[rev-vdW-DF2] surface reaction CH₃CH₂I_ads → C₂H₅_ads + I_ads on Rh(111) with 9.9 × 10¹⁴ cm⁻² of preadsorbed F, lateral cell area: 1.01 nm²: dTS(C-I), breaking bond = 2.98 Å, abs(ν_imag) at the TS, rigid slab = 150 cm-1, net Bader charge of the adsorbate at the transition state = 0.79 e, ΔZPE‡ (forward) = -0.09 eV
[rev-vdW-DF2] the reaction CH3CH2I* → C2H5* + I* on Mo(110) precovered with 1.1 PhMe per nm², 1.75 nm² cell (remark: further bonds break past the saddle): dTS(C-I), breaking bond = 2.76 Å, abs(ν_imag) at the TS, rigid slab = 73 cm-1, net Bader charge of the adsorbate at the transition state = -0.43 e, ΔZPE‡ (forward) = -0.11 eV